Computed values

At the rev-vdW-DF2 level, the surface reaction WCl(ads) → W(ads) + Cl(ads) on W(110) shows a W-Cl distance in the transition state (breaking bond) of 2.92 Å, a magnitude of the transition state's imaginary frequency (rigid slab) of 116 cm-1, a net Bader charge on the adsorbate in the transition state of -0.62 e and a zero-point correction to the forward barrier of -0.01 eV.